crystal; case; functional; remark; desorption energy of the gaseous product [eV]
monoclinic HfO₂(1̄11) with hydroxyl coverages of 2.3 OH/nm² (terminal) and 2.3 OH/nm² (bridging); reaction O-H* + WF6 → O-WF5* + HF (first ligand exchange), periodic surface cell, 1.31 nm²; ωB97M-V//r2SCAN+rVV10; "not checked against measurements; includes a rearrangement after desorption; other bonds change too"; -0.15
amorphous SiO2 with 4.1 OH per nm²; reaction O-H* + AlMe2(OiPr) → O-AlMe(OiPr)* + CH4 (first ligand exchange), 1.45 nm² cell; ωB97M-V//r2SCAN+rVV10; "not checked against measurements; includes a rearrangement after desorption; one patch of a glass that a learned potential made; the reference surface relaxed to a lower form"; -0.72
Si(100)-(2×1) slab fully Cl-capped at the dimers, one Cl per dimer atom; "etch step (*Si)GeCl3 + Cl(g) → *Si• + GeCl4(g) (Cl• breaking the last Ge-Si back bond, from the Ge side; once the site has reacted with 2 Cl2; Ge in place of the reacting Si atom), 1.18 nm^2 surface supercell"; rev-vdW-DF2//r2SCAN+rVV10; "not checked against measurements; includes the strain of a crowded layer; its electronic state is in doubt"; 0.31
Si₀.₅Ge₀.₅(100)-(2×1) slab with every dimer atom bonded to a single Cl; "etch step (*Ge)GeCl3 + Cl(g) → *Ge• + GeCl4(g) (Cl• breaking the last Ge-Ge back bond; once the site has reacted with 2 Cl2), starting bonds around one Ge of the site, in Å: r(Ge–Cl) = 2.17, 2.17 and 2.18, r(Ge–Ge) = 2.57, lateral cell area 1.22 nm²"; HSE06-D3(BJ)//r2SCAN+rVV10; "not checked against measurements; includes the strain of a crowded layer; one random arrangement of the alloy"; 0.44
hydroxylated α-Al2O3(0001), with 15.3 bridging OH per nm²; "reaction O-H* + Ru(EtCp)(dmpd) → O-Ru(EtCp)* + Hdmpd (first ligand exchange; dmpd = 2,4-dimethylpentadienyl), 1.37 nm² cell"; rev-vdW-DF2//r2SCAN+rVV10; "not checked against measurements; includes a rearrangement after desorption"; -0.30
β-Si3N4(0001) with 6.0 NH2 and 6.0 NH per nm²; "reaction N-Ti(NMe2)3* + NH3 → N-Ti(NH2)(NMe2)2* + HNMe2 (co-reactant's ligand exchange; following N-H* + Ti(NMe2)4 → N-Ti(NMe2)3* + HNMe2; the grafted Ti is bonded to one NH of the surface), 1.50 nm² cell"; r2SCAN+rVV10; "not checked against measurements; includes a rearrangement after desorption"; -0.18